Computed values

Compound & Space group & Case & Functional & ΔV_rel(Ag_i) [Å3] & Difference in total cell magnetic moment (with minus without one interstitial Ag atom) [μB] \\
\hline
Cd14GeTe16 & Pmm2 & Ag at an interstitial site & r²SCAN+rVV10 & 32.6 & 0.00 \\